Computed values

At the LDA level, tetragonal ordered FeIr2Ga0.5Al0.5 (#123) shows a magnetic moment per atom of 1.02 Bohr magnetons per atom.
At the PBEsol level, triclinic Li2PbMnCl6 (#2) (parallel (FM) spin order) shows a magnetic moment per atom of 0.50 Bohr magnetons per atom.
According to PBEsol, CoAu7 (I4/mmm) has a magnetic moment per atom of 0.00 Bohr magnetons per atom.
At the rev-vdW-DF2 level, rhombohedral VSb3S8 (#166) (lattice fixed to that of VSb3Se8) shows a magnetic moment per atom of 0.03 Bohr magnetons per atom.
At the PBEsol level, hexagonal La3CoAlS7 (#173) (FM ordering) shows a magnetic moment per atom of 0.08 Bohr magnetons per atom.
At the AM05 level, MgMnCoPt (P-42m) (+2% biaxial strain in the (100) plane) shows a magnetic moment per atom of 1.18 Bohr magnetons per atom.
According to r²SCAN, tetragonal CoPt2Ni9 (#123) has a magnetic moment per atom of 0.78 Bohr magnetons per atom.
According to GAM, monoclinic Ba3RuO6 (#12) has a magnetic moment per atom of 0.20 Bohr magnetons per atom.
At the HSE06 level, HfCrRuAl (F-43m) (+2.4% biaxial strain in the (111) plane, other dimensions held) shows a magnetic moment per atom of 0.75 Bohr magnetons per atom.
According to HSE06, rhombohedral Ni2ZrSnO6 (#146) (FM ordering) has a magnetic moment per atom of 0.40 Bohr magnetons per atom.
At the PBEsol level, trigonal TlNiGaF6 (#149) shows a magnetic moment per atom of 0.22 Bohr magnetons per atom.
At the r²SCAN level, Cu6Fe2SnS8 (P-4m2) (+3% biaxial strain in the (001) plane, other dimensions held) (remark: not the ground state) shows a magnetic moment per atom of 0.44 Bohr magnetons per atom.
At the PBEsol level, rhombohedral Tl4MnHfF12 (#166) (6 GPa) shows a magnetic moment per atom of 0.17 Bohr magnetons per atom.
At the LDA level, VInF3 (Pm-3m) shows a magnetic moment per atom of 0.00 Bohr magnetons per atom.
At the HSE06 level, monoclinic CoPt2Ni8 (#12) (under biaxial strain of -1% in the (010) plane) shows a magnetic moment per atom of 0.87 Bohr magnetons per atom.
According to PBEsol, tetragonal MnCo4Ga5 (#123) has a magnetic moment per atom of 0.24 Bohr magnetons per atom.
According to PBEsol, cubic MnRuRhGe (#216) (under biaxial strain of -2% in the (001) plane) has a magnetic moment per atom of 1.00 Bohr magnetons per atom.
At the PBEsol level, tetragonal Fe5Sn2Ge (#139) shows a magnetic moment per atom of 0.50 Bohr magnetons per atom.
According to PBEsol, FeAu3F7 (Cmmm) has a magnetic moment per atom of 0.38 Bohr magnetons per atom.
At the rev-vdW-DF2 level, trigonal MnRh3Ga2 (#164) (↑↓↑↓ spin order) shows a magnetic moment per atom of 0.00 Bohr magnetons per atom.
At the r²SCAN level, tetragonal Cu2MnHfS4 (#121) (under biaxial strain of +2% in the (010) plane) shows a magnetic moment per atom of 0.00 Bohr magnetons per atom.
At the TPSSh level, monoclinic H8Ni3P2O12 (#14) shows a magnetic moment per atom of 0.24 Bohr magnetons per atom.
According to PBEsol, MnFe2Zn (P4/mmm) (remark: doubtful) has a magnetic moment per atom of 0.19 Bohr magnetons per atom.
At the OFR2 level, orthorhombic Fe3Ni (#65) shows a magnetic moment per atom of 1.98 Bohr magnetons per atom.